Simulation summary

AlAs, substitutional Be impurity at the Al site, in the q = -1 charge state; r²SCAN (remark: such values missed their lab check, which had only other elements; one k-point can split like atoms by about 0.3 eV); initial-state contribution to the Al 2p XPS binding-energy shift from the pristine crystal, averaged over 3 atoms 3.9 Å from the defect centre -0.35 eV; initial-state contribution to the Al 2p XPS binding-energy shift from the pristine crystal, averaged over 9 atoms 4.0 Å from the defect centre -0.35 eV